Within PBEsol on rescaled r2SCAN geometries, diffusion of interstitial N in MoP (P-6m2) (remark: not checked against measurements) is found to have an energy barrier to diffusion parallel to the (001) plane uncorrected for zero-point vibrations of 2.06 eV and a migration energy E_m within the (001) plane including r2SCAN ZPE of 2.02 eV.

Within r2SCAN+rVV10 on rescaled r2SCAN geometries, diffusion of interstitial S in TiAl3 (I4/mmm) (remark: not checked against measurements) is found to have an energy barrier to diffusion parallel to the (001) plane uncorrected for zero-point vibrations of 0.65 eV and a migration energy E_m within the (001) plane including r2SCAN ZPE of 0.62 eV.

Within RPBE on rescaled r2SCAN geometries, diffusion of interstitial N in TiB2 (P6/mmm) (remark: not checked against measurements; one hop wasn't confirmed by a DFT saddle, so a barrier may be higher; reaching this path from the most stable site may cost more) is found to have an energy barrier to diffusion parallel to the (001) plane uncorrected for zero-point vibrations of 0.34 eV and a migration energy E_m within the (001) plane including r2SCAN ZPE of 0.31 eV.